| crystal | space group | case | functional | remark | result | experimental value |
|---|---|---|---|---|---|---|
| monoclinic ordered MoS0.5Se0.5Te | Pm, monoclinic | in the Ti2SSeTe2 lattice | HSE06 | - | average DOS within approximately ±0.2 eV of the Fermi level 0.308 states/eV per atom | - |
| Sn3S2Se4 | P3m1 | -0.5% uniaxial strain along [0001] | SevenNet-l3i5+D3(BJ) (machine-learned potential) | - | lowest optical-branch frequency at the BZ center (negative for an imaginary mode) 19.99 cm-1 | - |
| rhombohedral SrNiZnGa | R3m, rhombohedral | - | MACE-MPA-0 (machine-learned potential) | - | Hill shear modulus 19.68 GPa; Hill-averaged Young's modulus 51.72 GPa; elastic stiffness constant C11 111.0 GPa; elastic stiffness constant C12 53.19 GPa; elastic stiffness constant C13 15.28 GPa; elastic stiffness constant C33 61.71 GPa | - |
| orthorhombic Ru2NiAl3 | Cmmm, orthorhombic | - | PBEsol | - | cell volume per atom 12.7 Å^3/atom | - |
| K5CuSbAs | R3m | - | r2SCAN+D3(BJ)+SOC | - | E_form -0.48 eV per atom | - |
| IrPt5 | C2/m | - | r²SCAN | - | average DOS within approximately ±0.2 eV of the Fermi level 1.513 states/eV per atom | - |
| orthorhombic TaVIn | Imma, orthorhombic | - | PBEsol | - | E_form 0.24 eV per atom | - |
| cubic SnS2 | Fd-3m, cubic | - | PBEsol | - | signed birefringence (n_ε − n_ω) 0.000 | SnS2 (CdI2 type, P-3m1): size of the birefringence = 0.69 (single crystal, at 690 nm) |
| rhombohedral HgIn4As4S | R3m, rhombohedral | - | AM05 | doubtful: it includes the strain energy of another functional's geometry | E_form -0.21 eV per atom | - |
| TaB | Cmcm | - | PBEsol | - | lowest optical-branch frequency at the BZ center (negative for an imaginary mode) 171.3 cm-1; EPC constant λ 0.237; electron MFP at 300 K 17.95 nm | - |
| trigonal SrHfP2O8 | P-3, trigonal | - | HISS+SOC | - | electron effective mass m* 0.70 mₑ | - |
| trigonal In4N3As | P3m1, trigonal | -1.2% strain applied along the [0001] axis | SOGGA | - | cell volume per atom 17.8 Å^3/atom | - |